[DFT (PBEsol)] RhAgAuZn3 (I4/mmm): density of states within about 0.4 eV of the Fermi level = 0.266 states/eV per atom, shear modulus (Hill average) = 43.25 GPa, Young's modulus (Hill average) = 117.9 GPa, highest zone-centre vibration of the computed cell = 241.6 cm⁻¹, energy of mixing from RhAu2Zn3 and RhAg2Zn3 in the P4/mmm structure = -14.48 meV/atom, Poisson's ratio (Hill average) = 0.364
[DFT (r2SCAN)] Ba₂CuO₃ (Immm), Be(Cu), 1 in 5 (remark: doubtful: a missing or small moment may come from starting with too little spin, or none): density of states within about 0.4 eV of the Fermi level = 0.059 states/eV per atom
[DFT (PBEsol)] Ta₂V₃W (R-3m): density of states within about 0.4 eV of the Fermi level = 0.766 states/eV per atom
[DFT (r2SCAN)] CaZnIn (P31m), Ag substituting for Zn, 1 in 9: density of states within about 0.4 eV of the Fermi level = 0.557 states/eV per atom
[OFR2] FeIr₃ (Pm-3m), Pt(Ir), 16.7% Pt (remark: doubtful): density of states within about 0.4 eV of the Fermi level = 0.993 states/eV per atom, largest spin moment on one atom = 2.973 μB
[DFT (r2SCAN)] HfTiAsP (P-3m1), Pb(As), 1 in 8: density of states within about 0.4 eV of the Fermi level = 0.376 states/eV per atom
[DFT (PBEsol)] ScCoZn (P31m): density of states within about 0.4 eV of the Fermi level = 0.755 states/eV per atom
[r²SCAN+SOC] Nb₂W₃Mo₂ (R-3m), neutral V(W) (next to 6 Mo and 2 W), 28-atom cell: density of states within about 0.4 eV of the Fermi level = 0.613 states/eV per atom
[HSEsol] La₂Pd₄As₃Te (P-4m2), Bi(As) (4-fold site), 16.7% Bi: density of states within about 0.4 eV of the Fermi level = 0.344 states/eV per atom
[DFT (PBEsol)] L12 Ni₃Ge (Pm-3m), Bi(Ge), 1 in 8: density of states within about 0.4 eV of the Fermi level = 0.633 states/eV per atom
[r²SCAN+SOC] Ti₂In₅ (P4/mbm), Tl(In) (site 1 of 2), 1 in 20: density of states within about 0.4 eV of the Fermi level = 0.635 states/eV per atom
[DFT (PBEsol)] Ir₂CoPt (R3m), neutral V(Co), 36-atom cell: density of states within about 0.4 eV of the Fermi level = 1.181 states/eV per atom, spin polarisation near the Fermi level = -14.79 %, largest spin moment on one atom = 1.633 μB
[r²SCAN+rVV10] NbPdSi (Pnma), Co(Pd), 1 in 8: density of states within about 0.4 eV of the Fermi level = 0.534 states/eV per atom
[DFT (r2SCAN)] Y₈CoAg₂ (C2/m): density of states within about 0.4 eV of the Fermi level = 0.871 states/eV per atom
[DFT (PBEsol)] Sr₂AlInBi₄ (Pmma): density of states within about 0.4 eV of the Fermi level = 0.462 states/eV per atom
[OFR2] Ti₃AlC (Pm-3m): density of states within about 0.4 eV of the Fermi level = 0.676 states/eV per atom
[HSEsol] URhGa (P-62m), Pb(Ga), 16.7% Pb: density of states within about 0.4 eV of the Fermi level = 0.480 states/eV per atom, spin polarisation near the Fermi level = -1.89 %, net spin moment of the cell = 13.81 μB, largest spin moment on one atom = 1.967 μB
[hybrid DFT (HSE06)] MgZrCo4 (F-43m), In substituting for Mg, 1 in 4: density of states within about 0.4 eV of the Fermi level = 0.386 states/eV per atom, spin polarisation near the Fermi level = 0.11 %, largest spin moment on one atom = 1.938 μB
[DFT (r2SCAN)] BaInBi₄ (F-43m), Sb(Bi), 6.25% Sb (remark: doubtful: the cells may differ in a second way, such as a distortion that only some of them made, so their differences needn't come from the stated change): density of states within about 0.4 eV of the Fermi level = 0.447 states/eV per atom
[DFT (PBEsol)] Chevrel-phase UMo₆S₈, Cl(S) (3-fold site), 6.25% Cl: density of states within about 0.4 eV of the Fermi level = 0.467 states/eV per atom, spin polarisation near the Fermi level = 86.44 %, net spin moment of the cell = 5 μB, largest spin moment on one atom = 2.193 μB
[DFT (PBEsol)] WTi₂IrO₈ (Cmm2): density of states within about 0.4 eV of the Fermi level = 0.196 states/eV per atom
[DFT-LDA] Li₄Ag₃ (I4/mmm): density of states within about 0.4 eV of the Fermi level = 0.317 states/eV per atom
[DFT-LDA] Ti₃Zn₂O (P4₁32), Ga(Zn), 1 in 8: density of states within about 0.4 eV of the Fermi level = 0.807 states/eV per atom
[optB88-vdW] AgGa₂Se₄ (P-42m): density of states within about 0.4 eV of the Fermi level = 0.426 states/eV per atom
[DFT-LDA] ZrPt6Ag (P4/mmm), neutral Pt vacancy (next to 4 Ag and 8 Pt), 32-atom cell: density of states within about 0.4 eV of the Fermi level = 0.796 states/eV per atom
[HISS] Mg3In (P63/mmc), neutral Mg vacancy, 24-atom cell: density of states within about 0.4 eV of the Fermi level = 0.340 states/eV per atom
[DFT-LDA] SrMg₂In₆ (Immm), neutral V(In) (5-fold site), 36-atom cell (remark: doubtful: a label or description may not fit the structure that was computed): density of states within about 0.4 eV of the Fermi level = 0.402 states/eV per atom
[DFT-LDA] PtAgBi2 (P-3m1), Sb substituting for Bi, 1 in 18: density of states within about 0.4 eV of the Fermi level = 0.385 states/eV per atom
[DFT (PBEsol)] Cu₂CoTi₃S₈ (R-3m), Br(S) (next to 1 Cu and 3 Ti), 1 in 16: density of states within about 0.4 eV of the Fermi level = 0.419 states/eV per atom, spin polarisation near the Fermi level = 4.13 %, net spin moment of the cell = 2.079 μB, largest spin moment on one atom = 1.464 μB
[DFT (r2SCAN)] Ca₂BiO₄ (Fd-3m): density of states within about 0.4 eV of the Fermi level = 0.347 states/eV per atom
[MS-PBEl] Ti₂WCo₉ (R3m), neutral Ti(Co) (site 1 of 3), 36-atom cell: density of states within about 0.4 eV of the Fermi level = 0.831 states/eV per atom
[r²SCAN+rVV10] CoNi₃GeSi₃ (Pmm2), Ag(Ni) (10-fold site), 1 in 12: density of states within about 0.4 eV of the Fermi level = 0.199 states/eV per atom